At the optB86b-vdW on r2SCAN geometries level, vacancy-assisted Bi migration in ZrN (Fm3̄m) (on Zr's site, paired with a vacancy of Zr) (remark: not checked against measurements) shows a solute–vacancy binding energy (positive = attractive) of 0.30 eV.
According to PBEsol on r2SCAN geometries, vacancy-assisted Bi migration in TaC (Fm3̄m) (on Ta's site, paired with a vacancy of Ta) (remark: not checked against measurements) has a solute–vacancy binding energy (positive = attractive) of 0.14 eV.
At the RPBE on r2SCAN geometries level, Ag migration by the vacancy mechanism in NbSi2 (P6222) (on Si's site, paired with a vacancy of Si) (remark: not checked against measurements) shows a solute–vacancy binding energy (positive = attractive) of 0.22 eV.
At the r2SCAN level, Mg migration by the vacancy mechanism in NbB2 (P6/mmm) (on Nb's site, paired with a vacancy of Nb) (remark: not checked against measurements; the ideal crystal is unstable in this method) shows a solute–vacancy binding energy (positive = attractive) of 0.04 eV.
At the optB86b-vdW on r2SCAN geometries level, vacancy-assisted W migration in AlV₂C (P6₃/mmc) (on Al's site, paired with a vacancy of Al) (remark: not checked against measurements) shows a solute–vacancy binding energy (positive = attractive) of -0.02 eV.
At the RPBE on r2SCAN geometries level, vacancy-assisted Rh migration in AlTi₂N (P6₃/mmc) (on Al's site, paired with a vacancy of Al) (remark: not checked against measurements) shows a solute–vacancy binding energy (positive = attractive) of -0.04 eV.
According to PBEsol on r2SCAN geometries, vacancy-assisted Pd migration in AlSc (Pm3̄m) (on Al's site, paired with a vacancy of Al) (remark: not checked against measurements) has a solute–vacancy binding energy (positive = attractive) of 0.25 eV.
At the r2SCAN level, vacancy-assisted In migration in V₂N (P3̄1m) (on V's site, paired with a vacancy of V) (remark: not checked against measurements; the host rearranges differently round the pair and the lone vacancy) shows a solute–vacancy binding energy (positive = attractive) of 0.83 eV.
At the PBEsol on r2SCAN geometries level, vacancy-assisted Ir migration in AlRu (Pm3̄m) (on Al's site, paired with a vacancy of Al) (remark: not checked against measurements; the vacancy wasn't relaxed in its final electronic state; in the lowest pair an atom of Ru has filled the Al vacancy and left its own site empty) shows a solute–vacancy binding energy (positive = attractive) of 1.01 eV.
At the optB86b-vdW on r2SCAN geometries level, Ru migration by the vacancy mechanism in Pd2Si (P-62m) (on Pd's site, paired with a vacancy of Pd) (remark: not checked against measurements) shows a solute–vacancy binding energy (positive = attractive) of 0.16 eV.
According to PBEsol on r2SCAN geometries, vacancy-assisted Zr migration in MoSi₂ (I4/mmm) (on Mo's site, paired with a vacancy of Mo) (remark: not checked against measurements; may not be converged with the cell's size) has a solute–vacancy binding energy (positive = attractive) of 0.09 eV.
According to RPBE on r2SCAN geometries, vacancy-assisted Pt migration in AlIr (Pm3̄m) (on Ir's site, paired with a vacancy of Ir) (remark: not checked against measurements) has a solute–vacancy binding energy (positive = attractive) of 0.14 eV.
According to RPBE on r2SCAN geometries, Sc migration by the vacancy mechanism in Ni2Al3 (P-3m1) (starting from Sc on Ni's site and a vacancy of Ni, whose lowest pair has Sc moved to Al's site) (remark: not checked against measurements; may not be converged with the cell's size; the host rearranges differently round the pair and the lone vacancy) has a solute–vacancy binding energy (positive = attractive) of 1.43 eV.
At the RPBE on r2SCAN geometries level, vacancy-assisted Ag migration in MoC (P6̄m2) (on Mo's site, paired with a vacancy of Mo) (remark: not checked against measurements) shows a solute–vacancy binding energy (positive = attractive) of 0.98 eV.
According to optB86b-vdW on r2SCAN geometries, vacancy-assisted Sb migration in TiSi (Pnma) (on Si's site, paired with a vacancy of Si, axes b < c < a) (remark: not checked against measurements) has a solute–vacancy binding energy (positive = attractive) of 1.02 eV.
According to RPBE on r2SCAN geometries, vacancy-assisted Ta migration in NbN (P6̄m2) (on Nb's site, paired with a vacancy of Nb) (remark: not checked against measurements) has a solute–vacancy binding energy (positive = attractive) of 0.01 eV.
According to optB86b-vdW on r2SCAN geometries, vacancy-assisted La migration in MoP (P6̄m2) (on Mo's site, paired with a vacancy of Mo) (remark: not checked against measurements; a structure wasn't relaxed in its final electronic state) has a solute–vacancy binding energy (positive = attractive) of 0.49 eV.
According to PBEsol on r2SCAN geometries, vacancy-assisted Pd migration in ZrSi₂ (Cmcm) (on Si's site, paired with a vacancy of Si, axes c < a < b) (remark: not checked against measurements) has a solute–vacancy binding energy (positive = attractive) of -0.25 eV.
According to r2SCAN, vacancy-assisted Zn migration in W₂C (P3̄1m) (on W's site, paired with a vacancy of W) (remark: not checked against measurements) has a solute–vacancy binding energy (positive = attractive) of 0.19 eV.
According to PBEsol on r2SCAN geometries, Bi migration by the vacancy mechanism in TiSi2 (Cmcm) (on Si's site, paired with a vacancy of Si, axes a < c < b) (remark: not checked against measurements) has a solute–vacancy binding energy (positive = attractive) of 1.05 eV.
At the r2SCAN level, Ti migration by the vacancy mechanism in Nb2N (P-31m) (on Nb's site, paired with a vacancy of Nb) (remark: not checked against measurements) shows a solute–vacancy binding energy (positive = attractive) of -0.01 eV.
According to PBEsol on r2SCAN geometries, Na migration by the vacancy mechanism in RhSi (Pnma) (on Si's site, paired with a vacancy of Si, axes b < a < c) (remark: not checked against measurements; the host rearranges differently round the pair and the lone vacancy) has a solute–vacancy binding energy (positive = attractive) of 0.47 eV.
At the PBEsol on r2SCAN geometries level, vacancy-assisted Hf migration in Ta₂C (P3̄m1) (on Ta's site, paired with a vacancy of Ta) (remark: not checked against measurements) shows a solute–vacancy binding energy (positive = attractive) of 0.26 eV.
At the PBEsol on r2SCAN geometries level, vacancy-assisted Ca migration in RuSi (Pm3̄m) (on Si's site, paired with a vacancy of Si) (remark: not checked against measurements; may not be converged with the cell's size) shows a solute–vacancy binding energy (positive = attractive) of -0.23 eV.
According to PBEsol on r2SCAN geometries, vacancy-assisted Mo migration in Ni₃Si (Pm3̄m) (on Ni's site, paired with a vacancy of Ni) (remark: not checked against measurements) has a solute–vacancy binding energy (positive = attractive) of 0.27 eV.
According to r2SCAN, vacancy-assisted La migration in Os (P6₃/mmc) (on Os's site, paired with a vacancy of Os) (remark: not checked against measurements; may not be converged with the cell's size) has a solute–vacancy binding energy (positive = attractive) of 2.82 eV.
According to RPBE on r2SCAN geometries, Ni migration by the vacancy mechanism in Nb4N3 (I4/mmm) (on Nb's site, paired with a vacancy of Nb) (remark: not checked against measurements) has a solute–vacancy binding energy (positive = attractive) of 0.55 eV.